bare C54-TiSi2(001), C atom (bonded to 2 F and C) of intact adsorbed hexafluorobutadiene, coverage 0.64 per nm² by r2SCAN+rVV10 (remark: the thin slab distorts; the surface is metastable, as it has a lower form; at best metastable, as a reacted form is lower) -> shortest bond length C-F 1.30 Å, longest bond length C-F 1.33 Å, bond length C-C 1.34 Å, height above the adsorbate-free surface's top heavy atom 3.3 Å
non-crystalline Al2O3 carrying 7.2 OH per nm² of surface, C atom (in C2F3O2; bonded to 3 F and C) of reacted CF3COOH (split into C2F3O2 (on Al) and H (on O)), areal coverage of 0.90 per square nanometer by r2SCAN+rVV10 (remark: one small patch, and a learned potential made the glass; the surface is metastable, as it has a lower form; other products may be lower) -> shortest bond length C-F 1.33 Å, longest bond length C-F 1.35 Å, bond length C-C 1.55 Å, height above the adsorbate-free surface's top heavy atom 1.6 Å
Ir(111) surface with a 1/4 ML (2×2) oxygen overlayer in fcc hollow sites, C atom (bonded to 3 F and C) of intact adsorbed CF3COOH, areal coverage of 0.98 per square nanometer by r2SCAN+rVV10 (remark: at best metastable, as a reacted form is lower; a bond of the surface opens) -> shortest bond length C-F 1.33 Å, longest bond length C-F 1.35 Å, bond length C-C 1.55 Å, height above the adsorbate-free surface's top heavy atom 2.8 Å
OH-terminated α-cristobalite SiO2(101) bearing 4.9 single Si–OH groups per square nanometer, C atom (in C2F4; bonded to 2 F and C, and to Si of the surface) of reacted C2F4 (turned into C2HF4O (with OH from the slab, on Si)), areal coverage of 0.61 per square nanometer by r2SCAN+rVV10 (remark: other products may be lower) -> shortest bond length C-F 1.37 Å, longest bond length C-F 1.38 Å, bond length C-C 1.53 Å, bond length C-Si (to the surface) 1.93 Å, height above the adsorbate-free surface's top heavy atom 0.2 Å
clean anatase-TiO2(101) slab, C atom (in C5HF6O2; bonded to 3 F and C; one of 2 alike) of reacted hexafluoroacetylacetone (enol) (split into C5HF6O2 (on Ti) and H (on O)), areal coverage of 0.86 per square nanometer by r2SCAN+rVV10 (remark: other products may be lower) -> shortest bond length C-F 1.33 Å, longest bond length C-F 1.35 Å, bond length C-C 1.55 Å, height above the adsorbate-free surface's top heavy atom 3.1 Å
bare TiN(100), C atom (in C2F3O2; bonded to 3 F and C) of reacted CF3COOH (split into C2F3O2 (on Ti) and H (on N)), coverage 0.86 per nm² by r2SCAN+rVV10 (remark: other products may be lower) -> shortest bond length C-F 1.33 Å, longest bond length C-F 1.35 Å, bond length C-C 1.55 Å, height above the adsorbate-free surface's top heavy atom 4.0 Å
bare, unpassivated NiSi(010) (space group No. 62, Pnma setting, b shortest), C atom (in CF2; bonded to 2 F, and to 2 Si of the surface) of reacted CF3 (split into CF2 (on Si) and F (on Si)), areal coverage of 0.89 per square nanometer by r2SCAN+rVV10 (remark: the thin slab distorts; the surface is metastable, as it has a lower form; other products may be lower) -> shortest bond length C-F 1.35 Å, longest bond length C-F 1.41 Å, shortest bond length C-Si (to the surface) 1.99 Å, longest bond length C-Si (to the surface) 2.01 Å, height above the adsorbate-free surface's top heavy atom 1.3 Å
bare Ru(0001), C atom (bonded to 2 F, and to 2 Ru of the surface) of intact adsorbed CF2, coverage 0.99 per nm² by r2SCAN+rVV10 -> shortest bond length C-F 1.34 Å, longest bond length C-F 1.43 Å, bond length C-Ru (to the surface) 2.06 Å, height above the adsorbate-free surface's top heavy atom 1.6 Å
bare (110) face of RuAl, C atom (bonded to 3 F, and to Ru of the surface) of intact adsorbed CF3, areal coverage of 1.00 per square nanometer by r2SCAN+rVV10 (remark: at best metastable, as a reacted form is lower) -> shortest bond length C-F 1.35 Å, longest bond length C-F 1.45 Å, bond length C-Ru (to the surface) 2.08 Å, height above the adsorbate-free surface's top heavy atom 2.1 Å
adsorbate-free Mo(110), C atom (in C4F4; bonded to 2 F and C, and to Mo of the surface) of reacted hexafluorobutadiene (split into C4F4 (on Mo) and 2 × F (on Mo)), areal coverage of 0.89 per square nanometer by r2SCAN+rVV10 (remark: other products may be lower) -> shortest bond length C-F 1.34 Å, longest bond length C-F 1.51 Å, bond length C-C 1.46 Å, bond length C-Mo (to the surface) 2.16 Å, height above the adsorbate-free surface's top heavy atom 2.0 Å
Si(100)-(2×1) with one OH and one H coadsorbed on each dimer in a non-alternating arrangement along the row, C atom (in C2HF3O2; bonded to 3 F and C) of reacted CF3COOH (inserted into a surface Si-Si bond), areal coverage of 0.85 per square nanometer by r2SCAN+rVV10 (remark: other products may be lower) -> shortest bond length C-F 1.34 Å, longest bond length C-F 1.35 Å, bond length C-C 1.54 Å, height above the adsorbate-free surface's top heavy atom 1.3 Å
pristine CoSi2(111) terminated by a complete Si–Co–Si triple layer, C atom (bonded to 3 F and C) of intact adsorbed CF3COOH, areal coverage of 0.91 per square nanometer by r2SCAN+rVV10 (remark: at best metastable, as a reacted form is lower) -> shortest bond length C-F 1.33 Å, longest bond length C-F 1.35 Å, bond length C-C 1.53 Å, height above the adsorbate-free surface's top heavy atom 2.8 Å
hydroxylated monoclinic HfO2(-111) surface (2.3 terminal OH/nm², 2.3 bridging OH/nm²), C atom (bonded to 4 F) of intact adsorbed CF4, areal coverage of 0.76 per square nanometer by r2SCAN+rVV10 -> shortest bond length C-F 1.31 Å, longest bond length C-F 1.35 Å, height above the adsorbate-free surface's top heavy atom 1.6 Å